First-principles data

pentavanadium octasulfide in No. 12 was studied in a test of r2SCAN's magnetic order (no splitting calculated), where its mean AM spin splitting at the HSE06 level equals 0.000 eV. calcium peroxide in No. 62 was studied in r²SCAN, where its magnetization M equals 0.00 μ_B/atom.